Computed values

According to r²SCAN+rVV10 on r²SCAN geometries, the recoil ejection of O from the surface of fluorinated monoclinic HfO2(001) with 7.6 bridging F per nm² (kick 50° from the outward normal at a random open azimuth to the O atom with 2 O-Hf bonds to the surface, 0.21 Å below the highest atom, 1.06 nm² cell at 0 K) (remark: not checked against measurements) has an unrelaxed removal energy of neutral O (all atoms fixed) of 9.86 eV.
According to PBEsol on r²SCAN geometries, the recoil ejection of AlBr2 from the surface of aluminum (111) (clean starting surface, added bromine coverage 10.9 nm⁻²) (outward momentum normal to the surface imparted to the entire AlBr2 moiety, attached via 2 Al–Br bonds with its Al lying 2.06 Å beneath the topmost atom, 0.83 nm² simulation cell, 0 K) (remark: the same calculation in r2SCAN missed its lab check on differences between elements' cohesive energies) has an energy cost of removing a neutral AlBr2 group with both fragment and surface held rigid of 3.24 eV.
According to r²SCAN+rVV10 on r²SCAN geometries, the recoil ejection of SiBr from the surface of surface obtained by adding 0.8 HBr units per nm² to clean Si(100) with p(2×2) dimer buckling (SiBr with 3 Si-Si bonds to the surface given a translational kick straight out along the normal, its Si starting 2.09 Å under the highest atom, in a 1.18 nm² cell at 0 K) (remark: the same calculation in r2SCAN missed its lab check on differences between elements' cohesive energies) has an energy cost of removing a neutral SiBr group with both fragment and surface held rigid of 6.58 eV.
At the RPBE on r²SCAN geometries level, the recoil ejection of H2O from the surface of non-crystalline SiO2 with OH, rearranged, then with added HCl at an areal density of 1.4 nm⁻² (outward-normal kick to the whole H2O, not covalently bound, O 2.30 Å below the topmost atom, 1.45 nm² surface cell at 0 K) (remark: not checked against measurements; a learned potential made the glass) shows an energy cost of removing a neutral H2O group with both fragment and surface held rigid of 0.49 eV.